* ScYN2 (C2/m): DFT (PBE) (remark: without LO-TO splitting) top zone-centre optical mode 596 cm-1
* Sr2PbZrO6 (Fm-3m): DFT (PBEsol) (remark: without LO-TO splitting) top zone-centre optical mode 798 cm-1